We ran HSE06 on r2SCAN geometries on an In atom (neighbours O at 2.01, 2.03, 2.12 and 2.12 Å; nearest metal In at 3.02 Å; 2.21 Å from the defect) at an O vacancy (charge +1; the missing O was bonded to 2 In and 1 Ga; nearest metals In at 2.1 Å, In at 2.2 Å, Ga at 3.0 Å, In at 3.2 Å and Ga at 3.5 Å) in amorphous InGaZnO4 (remark: not checked against measurements; a learned potential made the glass; it may ionize in a larger cell; this method's Ga and In couplings were 30 to 70% too small in two measured radicals; the isotropic part lacks core polarization; this form is never the stable one in HSE06) and found that its a_iso(¹¹⁵In) is 466 MHz, its ¹¹⁵In hyperfine coupling tensor principal component (smallest in magnitude) is 445 MHz, its intermediate-magnitude principal value of the ¹¹⁵In hyperfine tensor is 448 MHz and its A_max(¹¹⁵In) (hyperfine principal value of largest magnitude) is 506 MHz.